Simulation summary

rev-vdW-DF2 gives the reaction HfCpNCl2* → HfNCl2* + (Cp)* on Hf/N-terminated HfN(100) (remark: the saddle is mainly another motion than the bond's breaking) a TS Hf···C distance (bond cleavage) of 2.41 angstrom, an absolute value of the transition-state imaginary frequency, frozen slab of 48 cm-1, a net charge on the adsorbate at the saddle point (Bader partitioning) of -1.54 e and a zero-point vibrational energy correction to the forward reaction barrier of -0.08 eV.